tetragonal intermetallic Rh4NiPtAl6 in I4/mmm | r²SCAN | lattice constant a 4.217 Å | cell parameter along the c axis 17.82 Å | mass density 8.666 g/cm^3 | mean NN distance 2.573 Å